DFT results

[PW91] orthorhombic Pt3SiGe [Cmcm] (remark: doubtful: it includes the strain energy of another functional's geometry): mixing energy relative to Pt3Ge2 and Pt3Si2 in the Cmcm structure = -15.53 meV per atom